Calculations on WSi (P4/nmm) (-1% uniaxial deformation along [100]) with DFT-HSE06 yield a density of states N(E) averaged over approximately E_F ± 0.2 eV of 0.203 states/eV per atom, an average band velocity magnitude at E_F of 5.248 10⁵ m/s, an energy difference ΔE with respect to the unstrained lattice of 1.297 meV per atom and a σ_uniaxial (tensile > 0) of -2.891 GPa.
With PBEsol+D3(BJ), we obtain for LiBaInBi2 (I-4m2) a density of states N(E) averaged over approximately E_F ± 0.2 eV of 0.082 states/eV per atom.
Calculations on Ti2Ru3Ga (P4/mmm) with r2SCAN+SOC (remark: doubtful) yield a density of states N(E) averaged over approximately E_F ± 0.2 eV of 0.425 states/eV per atom.
Calculations on Ti2WIn (P4/mmm) with DFT-PBEsol yield a density of states N(E) averaged over approximately E_F ± 0.2 eV of 0.660 states/eV per atom and an average band velocity magnitude at E_F of 3.392 10⁵ m/s.